Calculated properties

the gas-phase reaction SiH2(NHtBu)2 → SiH2(NHtBu) + NHtBu was studied in PBE0-D3(BJ) (remark: not checked against measurements), where its BDE_298 equals 397.9 kJ/mol and its entropy of reaction at 298 K and 1 bar equals 209 J/(mol K).
the gas-phase reaction Zr(NMe2) → Zr + NMe2 was studied in r2SCAN-D4//PBE0-D3(BJ) (remark: not checked against measurements; a ground state's spin is unsure; spin-orbit coupling is treated only roughly), where its BDE_298 equals 327.8 kJ/mol.
Within ωB97M-V//PBE0-D3(BJ), the gas-phase reaction TeFCl → TeCl + F (remark: spin-orbit coupling is treated only roughly) is found to have a BDE_298 of 341.3 kJ/mol, a Gibbs free energy of reaction at 298 K and 1 bar of 308 kJ/mol, a Gibbs free energy of reaction at 500 K and 1 bar of 284 kJ/mol and a Gibbs free energy of reaction at 700 K and 1 bar of 261 kJ/mol.
the gas-phase reaction MoOCl4 → MoCl4 + O was studied in PBE0-D3(BJ) (remark: not checked against measurements), where its BDE_298 equals 435.4 kJ/mol and its entropy of reaction at 298 K and 1 bar equals 154 J/(mol K).
Within r2SCAN-D4//PBE0-D3(BJ), the gas-phase reaction ZrF4(CO) → ZrF4 + CO (remark: not checked against measurements) is found to have a BDE_298 of 27.3 kJ/mol.
the gas-phase reaction CuCl → Cu + Cl was studied in ωB97M-V//PBE0-D3(BJ), where its BDE_298 equals 374.9 kJ/mol, its Gibbs free energy of reaction at 298 K and 1 bar equals 347 kJ/mol, its Gibbs free energy of reaction at 500 K and 1 bar equals 327 kJ/mol and its Gibbs free energy of reaction at 700 K and 1 bar equals 307 kJ/mol.
the gas-phase reaction TeHPh → TeH + Ph was studied in PBE0-D3(BJ) (remark: not checked against measurements; spin-orbit coupling is treated only roughly), where its BDE_298 equals 258.7 kJ/mol and its entropy of reaction at 298 K and 1 bar equals 143 J/(mol K).
Within r2SCAN-D4//PBE0-D3(BJ), the gas-phase reaction NiMe2(cod) → NiMe2 + cod (cod: 1,5-cyclooctadiene) (remark: not checked against measurements; a ground state's spin is unsure) is found to have a BDE_298 of 212.5 kJ/mol.
Within PBE0-D3(BJ), the gas-phase reaction ZrF(OH)3 → ZrF(OH)2 + OH (remark: not checked against measurements) is found to have a BDE_298 of 511.6 kJ/mol and an entropy of reaction at 298 K and 1 bar of 145 J/(mol K).
Within ωB97M(2)//PBE0-D3(BJ), the gas-phase reaction Ag(hfac)(OH2) → Ag(hfac) + H2O (hfac: hexafluoroacetylacetonato) (remark: not checked against measurements) is found to have a BDE_298 of 59.7 kJ/mol.
Within r2SCAN-D4//PBE0-D3(BJ), the gas-phase reaction Si(OH)(OtBu)3 → Si(OH)(OtBu)2 + OtBu (remark: not checked against measurements) is found to have a BDE_298 of 492.4 kJ/mol.
the gas-phase reaction SbCl3(C2H4) → SbCl3 + C2H4 was studied in CCSD(T)//PBE0-D3(BJ) (remark: not checked against measurements; a ligand is only loosely held), where its BDE_298 equals 13.7 kJ/mol.
the gas-phase reaction Ti(NHtBu)(NMe2)3 → Ti(NMe2)3 + NHtBu was studied in ωB97M(2)//PBE0-D3(BJ) (remark: not checked against measurements), where its BDE_298 equals 369.8 kJ/mol.
the gas-phase reaction Zr(tBu)(OMe)3 → Zr(OMe)3 + tBu was studied in CCSD(T)//PBE0-D3(BJ) (remark: not checked against measurements), where its BDE_298 equals 257.4 kJ/mol.
Within PBE0-D3(BJ), the gas-phase reaction Ti(NMe2)3(OtBu) → Ti(NMe2)3 + OtBu (remark: not checked against measurements) is found to have a BDE_298 of 430.6 kJ/mol and an entropy of reaction at 298 K and 1 bar of 176 J/(mol K).
Within CCSD(T)//PBE0-D3(BJ), the gas-phase reaction SiHMe(OEt)2 → SiH(OEt)2 + Me is found to have a BDE_298 of 397.2 kJ/mol.